DFT results

Calculations on trigonal YGeSbO6 in P312 with a calculation of effective masses (r²SCAN on HSE06's structure, without spin-orbit coupling) yield a minimum eigenvalue of the hole effective-mass tensor of 2.79 mₑ, a maximum eigenvalue of the hole effective-mass tensor of 6.87 mₑ, an energy separation between the highest and second-highest valence bands at the VBM k-point of 0.23 eV, a smallest splitting between the lowest and next conduction bands near the conduction band minimum of 2.50 eV and a minimum energy spacing between the highest and second-highest valence bands near the band edge of 0.00 eV.
Calculations on tetragonal CsAlTe2 in I-42d with a calculation of effective masses (r²SCAN on HSE06's structure, without spin-orbit coupling) yield a minimum eigenvalue of the hole effective-mass tensor of 1.11 mₑ, a maximum eigenvalue of the hole effective-mass tensor of 2.40 mₑ, an energy separation between the highest and second-highest valence bands at the VBM k-point of 0.26 eV, a smallest splitting between the lowest and next conduction bands near the conduction band minimum of 0.24 eV and a minimum same-k energy spacing between the topmost valence band and the next near the valence band maximum in r²SCAN of 0.17 eV.
With a calculation of effective masses (r²SCAN on HSE06+D3's structure, without spin-orbit coupling), we obtain for monoclinic zirconium triselenide in P21/m a minimum eigenvalue of the hole effective-mass tensor of 0.20 mₑ, a maximum eigenvalue of the hole effective-mass tensor of 3.18 mₑ, a hole density-of-states effective mass of 1.29 mₑ, an energy separation between the highest and second-highest valence bands at the VBM k-point of 0.24 eV and a minimum energy spacing between the highest and second-highest valence bands near the band edge of 0.17 eV.
With a calculation of effective masses (r²SCAN on HSE06's structure, without spin-orbit coupling), we obtain for orthorhombic BaLaInTe3 in Imm2 a minimum eigenvalue of the hole effective-mass tensor of 0.16 mₑ, a maximum eigenvalue of the hole effective-mass tensor of 1.51 mₑ, a hole density-of-states effective mass of 0.88 mₑ, a minimum direct VB1–VB2 splitting near the VBM of 1.30 eV and a minimum energy spacing between the highest and second-highest valence bands near the band edge of 1.19 eV.
Calculations on trigonal Mo2AsTeSe3 in P-3m1 with r²SCAN+D4 yield a minimum eigenvalue of the hole effective-mass tensor of 0.47 mₑ, an energy separation between the highest and second-highest valence bands at the VBM k-point of 0.00 eV and a mean in-plane effective mass of holes m_h* of 0.47 mₑ.
With a calculation of effective masses (r²SCAN on HSE06's structure, without spin-orbit coupling), we obtain for rhombohedral LaIn3O6 in R-3 a minimum eigenvalue of the hole effective-mass tensor of 3.84 mₑ, a maximum eigenvalue of the hole effective-mass tensor of 12.33 mₑ, an energy separation between the highest and second-highest valence bands at the VBM k-point of 0.17 eV, a smallest splitting between the lowest and next conduction bands near the conduction band minimum of 2.56 eV and a minimum energy spacing between the highest and second-highest valence bands near the band edge of 0.00 eV.
With a calculation of effective masses (r²SCAN on HSE06's structure, without spin-orbit coupling), we obtain for rhombohedral ordered Ba0.5Sr0.5O in R-3m a minimum eigenvalue of the hole effective-mass tensor of 0.88 mₑ, a maximum eigenvalue of the hole effective-mass tensor of 2.16 mₑ, an energy separation between the highest and second-highest valence bands at the VBM k-point of 0.35 eV, a smallest splitting between the lowest and next conduction bands near the conduction band minimum of 0.88 eV, a minimum energy spacing between the highest and second-highest valence bands near the band edge of 0.10 eV and an energy of the lowest opposite-spin conduction state above the conduction band minimum of 0.00 eV.
Calculations on orthorhombic KAuS in Cmcm with a calculation of effective masses (r²SCAN on HSE06's structure, without spin-orbit coupling) yield a minimum eigenvalue of the hole effective-mass tensor of 0.51 mₑ, a maximum eigenvalue of the hole effective-mass tensor of 5.42 mₑ, a hole density-of-states effective mass of 1.56 mₑ, an energy separation between the highest and second-highest valence bands at the VBM k-point of 1.46 eV and a minimum energy spacing between the highest and second-highest valence bands near the band edge of 1.31 eV.
With a calculation of effective masses (r²SCAN on HSE06's structure, without spin-orbit coupling), we obtain for orthorhombic ordered Hg0.25Zn0.75Se in Pmm2 a minimum eigenvalue of the hole effective-mass tensor of 0.26 mₑ, a maximum eigenvalue of the hole effective-mass tensor of 6.75 mₑ, an energy separation between the highest and second-highest valence bands at the VBM k-point of 0.07 eV, a smallest splitting between the lowest and next conduction bands near the conduction band minimum of 2.06 eV, a minimum energy spacing between the highest and second-highest valence bands near the band edge of 0.02 eV and an average effective mass of the heavier carrier (r2SCAN) of 0.59 mₑ.
With a calculation of effective masses (r²SCAN on HSE06's structure, without spin-orbit coupling), we obtain for Cu2ZrSeS2 in Pmma a minimum eigenvalue of the hole effective-mass tensor of 0.22 mₑ, a maximum eigenvalue of the hole effective-mass tensor of 2.02 mₑ, an energy separation between the highest and second-highest valence bands at the VBM k-point of 0.23 eV, a smallest splitting between the lowest and next conduction bands near the conduction band minimum of 0.15 eV, a minimum energy spacing between the highest and second-highest valence bands near the band edge of 0.17 eV and an energy of the lowest opposite-spin conduction state above the conduction band minimum of 0.00 eV.
With a calculation of effective masses (r²SCAN on HSE06's structure, without spin-orbit coupling), we obtain for rhombohedral Ba2TaSbO6 in R3 a minimum eigenvalue of the hole effective-mass tensor of 0.75 mₑ, a maximum eigenvalue of the hole effective-mass tensor of 1.01 mₑ, an energy separation between the highest and second-highest valence bands at the VBM k-point of 1.95 eV, a smallest splitting between the lowest and next conduction bands near the conduction band minimum of 0.25 eV and a minimum energy spacing between the highest and second-highest valence bands near the band edge of 1.80 eV.
Calculations on wurtzite-derived Zn2SbN3 in Cmc21 with a calculation of effective masses (r²SCAN on HSE06's structure, without spin-orbit coupling) yield a minimum eigenvalue of the hole effective-mass tensor of 1.21 mₑ, a maximum eigenvalue of the hole effective-mass tensor of 2.85 mₑ, an energy separation between the highest and second-highest valence bands at the VBM k-point of 0.02 eV, a smallest splitting between the lowest and next conduction bands near the conduction band minimum of 2.53 eV, a minimum energy spacing between the highest and second-highest valence bands near the band edge of 0.00 eV and an average effective mass of the heavier carrier (r2SCAN) of 1.55 mₑ.
With a calculation of effective masses (r²SCAN on HSE06's structure, without spin-orbit coupling), we obtain for KAg in Fm-3m a minimum eigenvalue of the hole effective-mass tensor of 1.31 mₑ, a maximum eigenvalue of the hole effective-mass tensor of 1.31 mₑ, an energy separation between the highest and second-highest valence bands at the VBM k-point of 2.96 eV, a smallest splitting between the lowest and next conduction bands near the conduction band minimum of 2.97 eV, a minimum energy spacing between the highest and second-highest valence bands near the band edge of 2.86 eV and an average effective mass of the heavier carrier (r2SCAN) of 1.31 mₑ.
Calculations on tetragonal double perovskite Sr2GaSbO6 with a calculation of effective masses (r²SCAN on HSE06's structure, without spin-orbit coupling) yield a minimum eigenvalue of the hole effective-mass tensor of 1.05 mₑ, a maximum eigenvalue of the hole effective-mass tensor of 2.62 mₑ, an energy separation between the highest and second-highest valence bands at the VBM k-point of 0.00 eV, a smallest splitting between the lowest and next conduction bands near the conduction band minimum of 3.83 eV and a minimum energy spacing between the highest and second-highest valence bands near the band edge of 0.00 eV.
Calculations on Zn4Si4Sb3As5 in P1 with r2SCAN yield a minimum eigenvalue of the hole effective-mass tensor of 0.22 mₑ, a maximum eigenvalue of the hole effective-mass tensor of 0.40 mₑ, a hole density-of-states effective mass of 0.38 mₑ, an energy separation between the highest and second-highest valence bands at the VBM k-point of 0.10 eV, a minimum energy spacing between the highest and second-highest valence bands near the band edge of 0.03 eV and a magnitude of the exchange splitting of the valence band edge of 0.00 eV.
Calculations on cubic rubidium silver bismuth chloride in Fm-3m with a calculation of effective masses (r²SCAN on HSE06+D3's structure, without spin-orbit coupling) yield a minimum eigenvalue of the hole effective-mass tensor of 0.45 mₑ, a maximum eigenvalue of the hole effective-mass tensor of 0.45 mₑ, an energy separation between the highest and second-highest valence bands at the VBM k-point of 0.82 eV, a smallest splitting between the lowest and next conduction bands near the conduction band minimum of 1.83 eV and a minimum energy spacing between the highest and second-highest valence bands near the band edge of 0.72 eV.
With a calculation of effective masses (r²SCAN on HSE06's structure, without spin-orbit coupling), we obtain for hexagonal barium aluminate in P6322 a minimum eigenvalue of the hole effective-mass tensor of 1.51 mₑ, a maximum eigenvalue of the hole effective-mass tensor of 18.87 mₑ, an energy separation between the highest and second-highest valence bands at the VBM k-point of 0.43 eV, a smallest splitting between the lowest and next conduction bands near the conduction band minimum of 1.38 eV and a minimum energy spacing between the highest and second-highest valence bands near the band edge of 0.00 eV.
Calculations on tetragonal lithium magnesium orthosilicate in I-4 with a calculation of effective masses (r²SCAN on HSE06's structure, without spin-orbit coupling) yield a minimum eigenvalue of the hole effective-mass tensor of 4.67 mₑ, a maximum eigenvalue of the hole effective-mass tensor of 7.19 mₑ, an energy separation between the highest and second-highest valence bands at the VBM k-point of 0.45 eV, a smallest splitting between the lowest and next conduction bands near the conduction band minimum of 1.58 eV and a minimum energy spacing between the highest and second-highest valence bands near the band edge of 0.01 eV.